Calculations on Hg substituting for Al (site 1 of 2) in Ga3Al2BAs6 (P3m1) (1 in 6) with PET-OMat-S (machine-learned potential) yield a substitution energy of 1.81 eV. Calculations on monoclinic BaCu$_{2}$Al (C2/m) with DFT-HSE06 yield a volume per atom of 23.5 Å^3/atom. Calculations on a Cl atom occupying a S lattice site (ClS) (site 2 of 5) in a sheet of ZrSn$_{4}$S$_{10}$ (1 in 20) with DFT-HSE06 (remark: doubtful) yield a workfunction of 5.28 eV. With DFT-HSE06, we obtain for the (100) surface of Fr2AsOF5 (I4mm) (6.4 Å film) an ionization energy of 6.82 eV. With DFT-HSE06, we obtain for a monoclinic BaCuBiSe$_{3}$(010) slab (P2$_{1}$/m) (10.4 Å film) an E$_{surf}$ of 0.49 J/m². Calculations on a trigonal CoPt$_{2}$Ni$_{3}$(10$\bar{1}$0) slab (P$\bar{3}$m1) (9.1 Å film) with r2SCAN+rVV10 yield a workfunction of 4.99 eV. With DFT-HSE06, we obtain for an In atom occupying a Zn lattice site (InZn) (site 3 of 3) in trigonal Cd$_{3}$Zn$_{3}$S$_{4}$Te$_{2}$ (P3m1) (1 in 12) a calculated largest energy gap near the Fermi level of 1.178 eV and a calculated energy separation between the highest filled and lowest empty states of 0.000 eV. Calculations on Ba2Ag2AsSb (P-6m2) with r2SCAN0 (remark: doubtful) yield a calculated largest energy gap near the Fermi level of 1.240 eV. With DFT-r2SCAN, we obtain for La6Rh2CoAu (R3) a near-Fermi-level density of states (DOS, window half-width ≈ 0.4 eV) of 0.820 states/eV per atom. Calculations on a monoclinic Cu$_{3}$O$_{2}$F$_{2}$(010) slab (P2$_{1}$/c) (6.0 Å film) with DFT-HSE06 (remark: doubtful: two programs disagree under PBEsol) yield a net spin moment of 0.43 Bohr magnetons per atom. Calculations on YScCr2O8 (I-4m2) with PET-OMat-S (machine-learned potential) (remark: without LO-TO splitting) yield a top zone-centre optical mode of 863 cm-1. Calculations on the (101) surface of Y2RhAl4Ge2 (I4/mmm) (8.1 Å film) with r2SCAN+rVV10 yield a workfunction of 4.03 eV.